Computed values

| Crystal | Functional | Mo-N distance (reacting bond in the first reactant) [Å] | Mo-N Mayer bond order (reacting bond in the first reactant) | Hirshfeld charge on the Mo in the first reactant [e] | B-H distance (reacting bond in the second reactant) [Å] | B-H Mayer bond order (reacting bond in the second reactant) | Hirshfeld charge on the B in the second reactant [e] |
|---|---|---|---|---|---|---|---|
| the gas-phase ligand exchange Mo((CH3)3CN)2(N(CH3)2)2 + BH3 → MoH((CH3)3CN)2(N(CH3)2) + BH2N(CH3)2 | ωB97X-D3(BJ) | 1.96 | 0.81 | 0.76 | 1.20 | 0.98 | 0.18 |